Simulation summary

Calculations on a surface Zn atom (bonded to 4 O, and to O of the adsorbate; 1.2 Å below the adsorbate-free surface's top heavy atom) beside reacted H2O2 (split into HO2 (on Zn) and H (on O)) on hydroxylated (0001) surface of wurtzite ZnO with 5.6 bridging OH groups per nm² (coverage 0.92 per nm²) with PBEsol ΔSCF on r2SCAN+rVV10 geometries (remark: the slab has an unscreened polarization field; the slab's own field lowers the top's lines by roughly 0.2 eV against the substrate's; its calibration, in a metal, may not carry over; other products may be lower) yield a Zn 2p3/2 binding energy (referenced to the vacuum level of the adsorbate-free surface, calibrated to one measured line) of 1024.11 eV.